First-principles data

[r2SCAN+U] ZnCrP2O7 (P2_1/c): nearest neighbours (P–O) = 1.50 Å, nearest neighbours (Zn–O) = 1.93 Å, nearest neighbours (Cr–O) = 2.00 Å